Calculated properties

formula & symmetry & system & observed & theory & remark & result \\
\hline
CuHfNS & R3̄m & P-for-S substitution, on 1 of 8 sublattice sites & - & GGA-PBEsol & - & computed largest spacing between adjacent energy levels near the Fermi level 0.470 eV; computed energy of the lowest unoccupied state relative to the highest occupied state 0.000 eV \\
ordered Zr₀.₂₅Ti₁.₇₅C & Pm & neutral C-site vacancy (site 1 of 3), 36-atom supercell, referenced to the pure elements & - & HSE06 & doubtful: it includes the strain energy of another functional's geometry & energy of formation 3.04 eV \\
Au3TaSe2S2 & Cmm2 & - & - & HSE06 & - & incompressibility 33 GPa \\
rhombohedral barium titanium oxide & - & Y-for-Ba substitution, on 1 of 7 sublattice sites & BaTiO3 (P4mm): band gap = 3.3 eV (n-type) & HSE06 & - & computed largest spacing between adjacent energy levels near the Fermi level 3.484 eV; computed energy of the lowest unoccupied state relative to the highest occupied state 0.000 eV \\